gas-phase reaction CH2CCHNH2 → CHCCHNH + H2 | PBE0-D3(BJ) | TS imaginary mode frequency (absolute value): 1228 cm-1 | length of the breaking C-H bond in the transition state: 1.581 angstrom | length of the breaking N-H bond in the transition state: 1.489 angstrom | H–H distance of the newly forming bond in the transition structure: 0.92 angstrom
TiSi2 (Fddd, no. 70), Co diffusing by the vacancy mechanism, from substitutional Co on the Si sublattice plus an Si vacancy, the most stable pair having Co on an Ti site, lattice parameters a < b < c | r2SCAN | net atomic charge of Co from Bader analysis, lowest-energy state: -0.49 e | magnetic moment of Co in the lowest-energy state: 0 μB | defect relaxation volume in the ground state: -6.3 Å^3 | nearest cobalt-silicon separation in the lowest-energy state: 2.35 angstrom | nearest cobalt-titanium separation in the lowest-energy state: 2.52 angstrom